{"formula": "Tl₃Ho₅", "sg": "I4/mcm", "xc": "DFT (r2SCAN)", "colour parameter L*": 72, "CIELAB a* (+ red, − green)": 8, "CIELAB b*": 16, "chroma in the CIE L*a*b* colour space": 17}
{"formula": "ZnPd₄Mg", "sg": "C2/m", "xc": "DFT (r2SCAN)", "colour parameter L*": 80, "CIELAB a* (+ red, − green)": 1, "CIELAB b*": 6, "chroma in the CIE L*a*b* colour space": 6}
{"formula": "AgY₂S", "sg": "Cmcm", "xc": "DFT (r2SCAN)", "colour parameter L*": 78, "CIELAB a* (+ red, − green)": 2, "CIELAB b*": 26, "chroma in the CIE L*a*b* colour space": 26}
{"formula": "ScZr11", "sg": "P6/mmm", "xc": "DFT (r2SCAN)", "colour parameter L*": 81, "CIELAB a* (+ red, − green)": 1, "CIELAB b*": 1, "chroma in the CIE L*a*b* colour space": 1}
{"formula": "AlIn₄Y₅", "sg": "P4/mmm", "xc": "DFT (r2SCAN)", "colour parameter L*": 82, "CIELAB a* (+ red, − green)": 1, "CIELAB b*": -1, "chroma in the CIE L*a*b* colour space": 1}
{"formula": "Ru₄YSb₁₂", "sg": "Im3̄", "xc": "DFT (r2SCAN)", "colour parameter L*": 76, "CIELAB a* (+ red, − green)": -2, "CIELAB b*": -4, "chroma in the CIE L*a*b* colour space": 4}
{"formula": "Sn₃Hf₅N", "sg": "P6₃/mcm", "xc": "DFT (r2SCAN)", "colour parameter L*": 74, "CIELAB a* (+ red, − green)": 1, "CIELAB b*": 1, "chroma in the CIE L*a*b* colour space": 2}
{"formula": "Ga₃Pt₄PdY₂", "sg": "P4̄m2", "xc": "DFT (r2SCAN)", "colour parameter L*": 77, "CIELAB a* (+ red, − green)": 3, "CIELAB b*": 6, "chroma in the CIE L*a*b* colour space": 6}
{"formula": "CuZrP", "sg": "P6̄m2", "xc": "DFT (r2SCAN)", "colour parameter L*": 76, "CIELAB a* (+ red, − green)": 1, "CIELAB b*": 0.00, "chroma in the CIE L*a*b* colour space": 1}
{"formula": "IrRh₄La₂B₄", "sg": "Fmmm", "xc": "DFT (r2SCAN)", "colour parameter L*": 77, "CIELAB a* (+ red, − green)": 0.00, "CIELAB b*": 8, "chroma in the CIE L*a*b* colour space": 8}
{"formula": "SnPt₄Ca₂Ge₃", "sg": "P4̄m2", "xc": "DFT (r2SCAN)", "colour parameter L*": 82, "CIELAB a* (+ red, − green)": -1, "CIELAB b*": 15, "chroma in the CIE L*a*b* colour space": 15}
{"formula": "Pt₂Rh₄Sc₂B", "sg": "I4/mmm", "xc": "DFT (r2SCAN)", "colour parameter L*": 80, "CIELAB a* (+ red, − green)": -1, "CIELAB b*": -2, "chroma in the CIE L*a*b* colour space": 2}
{"formula": "LaFe2GeSi", "sg": "I4mm", "xc": "DFT (r2SCAN)", "colour parameter L*": 73, "CIELAB a* (+ red, − green)": -2, "CIELAB b*": 5, "chroma in the CIE L*a*b* colour space": 5}
{"formula": "Ta₃TiSc₄N₈", "sg": "R3̄m", "xc": "DFT (r2SCAN)", "colour parameter L*": 90, "CIELAB a* (+ red, − green)": -4, "CIELAB b*": 22, "chroma in the CIE L*a*b* colour space": 22}
{"formula": "ZnAgPtPd", "sg": "P4mm", "xc": "DFT (r2SCAN)", "colour parameter L*": 80, "CIELAB a* (+ red, − green)": 3, "CIELAB b*": 1, "chroma in the CIE L*a*b* colour space": 3}
{"formula": "ScRh2P2", "sg": "I4/mmm", "xc": "DFT (r2SCAN)", "colour parameter L*": 77, "CIELAB a* (+ red, − green)": -1, "CIELAB b*": 5, "chroma in the CIE L*a*b* colour space": 5}
{"formula": "SmPtSn", "sg": "P-62m", "xc": "DFT (r2SCAN)", "colour parameter L*": 76, "CIELAB a* (+ red, − green)": 1, "CIELAB b*": 5, "chroma in the CIE L*a*b* colour space": 5}
{"formula": "Ga₉Pd₂Ba₃", "sg": "Immm", "xc": "DFT (r2SCAN)", "colour parameter L*": 81, "CIELAB a* (+ red, − green)": 0.00, "CIELAB b*": 3, "chroma in the CIE L*a*b* colour space": 3}
{"formula": "Cu₄Mg", "sg": "I4/m", "xc": "DFT (r2SCAN)", "colour parameter L*": 87, "CIELAB a* (+ red, − green)": 4, "CIELAB b*": 19, "chroma in the CIE L*a*b* colour space": 20}
{"formula": "NbTa₂Te₆", "sg": "C2/m", "xc": "r2SCAN+rVV10", "colour parameter L*": 68, "CIELAB a* (+ red, − green)": 0.00, "CIELAB b*": 3, "chroma in the CIE L*a*b* colour space": 3}
{"formula": "Au2InAl2", "sg": "P63/mmc", "xc": "DFT (r2SCAN)", "colour parameter L*": 80, "CIELAB a* (+ red, − green)": 3, "CIELAB b*": -7, "chroma in the CIE L*a*b* colour space": 8}
{"formula": "GaNi₄La₂As₃", "sg": "P4̄m2", "xc": "DFT (r2SCAN)", "colour parameter L*": 73, "CIELAB a* (+ red, − green)": -1, "CIELAB b*": 4, "chroma in the CIE L*a*b* colour space": 4}
{"formula": "InZnCuSc", "sg": "F4̄3m", "xc": "DFT (r2SCAN)", "colour parameter L*": 80, "CIELAB a* (+ red, − green)": 2, "CIELAB b*": 7, "chroma in the CIE L*a*b* colour space": 7}
{"formula": "GaInZr₄", "sg": "P4/mcc", "xc": "DFT (r2SCAN)", "colour parameter L*": 76, "CIELAB a* (+ red, − green)": 0.00, "CIELAB b*": 1, "chroma in the CIE L*a*b* colour space": 1}